DFT results

| Compound | Space group | System | Theory | Result |
|---|---|---|---|---|
| Ba2MgCdGa6 | No. 21 | - | DFT-r2SCAN | density of states within about 0.4 eV of the Fermi energy 0.325 states/eV per atom; highest Gamma-point phonon wavenumber of the calculated cell 240.2 cm-1; ΔH_mix relative to BaMgGa3 (I-4m2) and BaCdGa3 (I-4m2) 1.216 meV/atom |
| YTi2AlC | P4/mmm | - | rSCAN | density of states within about 0.4 eV of the Fermi energy 0.716 states/eV per atom |
| Zn3Y2Mn | No. 123 | - | OFR2 | density of states within about 0.4 eV of the Fermi energy 0.714 states/eV per atom; spin polarization ratio near the Fermi energy -19.67 %; maximum spin magnetic moment on a single atom 3.681 μB |
| LiAg3O2 | No. 224 | - | DFT-HSE06 | density of states within about 0.4 eV of the Fermi energy 0.346 states/eV per atom |
| NbVN2 | No. 25 | SL with (m, n) = (1, 1) | DFT-HSE06 | density of states within about 0.4 eV of the Fermi energy 0.073 states/eV per atom; arithmetic mean of the Voigt and Reuss shear moduli 258.2 GPa; Young's modulus E in the Hill approximation 622.9 GPa; νH 0.206; polycrystalline longitudinal sound velocity 9.654 km/s; shear sound speed (polycrystalline) 5.872 km/s |
| Ba2MgCd3Sb4 | No. 21 | - | DFT (LDA) | density of states within about 0.4 eV of the Fermi energy 0.121 states/eV per atom |
| WReTeSe3 | Pmn21 | - | vdW-DF3-opt1 | density of states within about 0.4 eV of the Fermi energy 0.389 states/eV per atom |
| MoIr | No. 123 | - | revTPSS | density of states within about 0.4 eV of the Fermi energy 0.605 states/eV per atom |
| NbTa2C3 | No. 12 | - | DFT-r2SCAN | density of states within about 0.4 eV of the Fermi energy 0.317 states/eV per atom; highest Gamma-point phonon wavenumber of the calculated cell 675.6 cm-1 |
| Ti2MoPt | No. 123 | - | HISS | density of states within about 0.4 eV of the Fermi energy 0.455 states/eV per atom; highest Gamma-point phonon wavenumber of the calculated cell 328.4 cm-1 |
| Hf3ZrTi2Au3Cu3 | No. 35 | - | BEEF-vdW | density of states within about 0.4 eV of the Fermi energy 0.565 states/eV per atom; ΔH_mix relative to HfTiAuCu (P4mm) and HfZrAuCu (P4mm) 8.568 meV/atom |
| famatinite Cu3SbS4 | I-42m | - | DFT-PBEsol | density of states within about 0.4 eV of the Fermi energy 0.335 states/eV per atom |